DFT results

Hf2ZrTiSe8 (space group C2/m), sheet, 2 layers | HSE12s | ionization energy 6.00 eV
VCuGa2 (space group P4/mmm), Pd substituting for Cu, 1 in 8 | PET-OMAD-S (machine-learned potential) | substitution energy -0.57 eV
As2S3Sb4 (space group C2/m) | DFT (PBEsol) | density 5.445 g/cm³ | mean distance to the nearest neighbour 2.697 Å | lattice constant a 13.19 Å | lattice constant b 3.919 Å | lattice constant c 9.880 Å | β of the conventional cell 118.9 °
Al2As6BGa3 (space group P1), Cd_Al (site 1 of 2), 1 in 4 | hybrid DFT (HSE06) | computed widest gap near the Fermi level 0.663 eV | computed gap between filled and empty levels 0.000 eV
Cd3S2Se (space group Pmn21), Ga_Cd (next to 4 S), 1 in 12 | DFT (r2SCAN) | lattice constant a 4.222 Å | lattice constant b 12.65 Å | lattice constant c 5.914 Å | mean distance from the doped site to its 4 nearest neighbours 2.372 Å | change in volume per atom -0.553 %
Li2S4SiZn (100) (space group I-4), 13.8 Å film | r²SCAN+D4 | computed band gap 3.34 eV; vs expt.: bulk Li2S4SiZn (orthorhombic): band gap 3.9 eV
AlInSc (11-20) (space group P-6m2), 11.6 Å film | N12-SX | computed band gap 0.00 eV
stannite Cu2CdGeSe4 (space group I-42m), Mo substituting for Ge, 1 in 5 | PET-OMat-S (machine-learned potential) | substitution energy 1.05 eV